Calculated properties

1. atomic fluorine adsorbate on unpassivated InAs(110), coverage 0.64 per nm²: r²SCAN+rVV10 (remark: a self-trapped state could be lower; the gap nearly closes, so it's sensitive to the cell and method) shortest bond from adsorbate F to surface In 2.17 Å